r2SCAN on HSE06 geometries gives In on Ga's site next to Li on Ga's site in β-Ga2O3 [C2/m] (charge -1, spin 1/2, on the Ga site with 4 O at a mean 1.84 Å and the Ga site with 6 O at a mean 2.00 Å, about C1 symmetry, nucleus: Ga with 4 O at 1.78 to 1.88 Å, 3.23 Å from the atom with the most spin) (remark: the isotropic part lacks core polarization; in a test radical the isotropic part was over 25% off the all-electron value) an A_iso(⁶⁹Ga) of -18.8 MHz and a Ga-69 dipolar hyperfine constant A_dip (A∥ = A_iso + 2A_dip) of 0.48 MHz.
PBEsol on HSE06 geometries gives a substitutional gold impurity at the gallium site in wurtzite GaN (charge -1, spin 1/2, about C3v symmetry, nucleus: Ga with 4 N at 1.88 to 1.96 Å, 3.21 Å from the atom with the most spin, mean of 6 alike) (remark: the isotropic part lacks core polarization) an A_iso(⁶⁹Ga) of -4.62 MHz and a Ga-69 dipolar hyperfine constant A_dip (A∥ = A_iso + 2A_dip) of 0.35 MHz.
PBEsol on HSE06 geometries gives a gallium-on-arsenic antisite defect neighboring a gallium-on-arsenic antisite defect in cubic AsGa (charge -1, spin 1/2, about C1 symmetry, nucleus: Ga with 3 As at 2.45 to 2.53 Å and 1 Ga at 2.54 Å, 2.54 Å from the atom with the most spin) (remark: sensitive to the k-mesh; rough, as it's sensitive to the k-mesh; the isotropic part lacks core polarization) an A_iso(⁶⁹Ga) of 84.6 MHz and a Ga-69 dipolar hyperfine constant A_dip (A∥ = A_iso + 2A_dip) of 8.42 MHz.